Formula  Symmetry  System  Functional  Shear-induced dilatation at 1.4% shear strain [%]  Shear-induced dilatation at 3.5% shear strain [%]  Shear-induced dilatation at 7% shear strain [%]  Shear-induced dilatation at 10.5% shear strain [%]  Shear-induced dilatation at 14% shear strain [%]  Shear-induced dilatation at 17.5% shear strain [%]
Si  Fd-3m  in shear on (001) along [110], other stresses relaxed  r2SCAN meta-GGA  0.0  0.0  0.0  0.0  0.0  -0.3